Task: estimate the transition-state theory on optB88-vdW//r²SCAN+rVV10 (no better than guessing on published processes) result for the initial uptake of isopropoxodimethylaluminium after the inhibitor aniline (100 Pa; a full layer wherever it stays) on bare Ru(0001) vs. a-Al2O3 (7.2 OH/nm²) (p_precursor = 10 Pa) (remark: r2SCAN+rVV10 missed its lab check on sticking probabilities; first steps on ideal surfaces, not a film's selectivity; one patch of a glass that a learned potential made; the slab has a lower form; this approach missed its lab check on selectivity; uptake on Ru(0001) may be too high).
Answer: log10 of the uptake rate on Ru(0001) over that on Al2O3 (150 °C) 0.0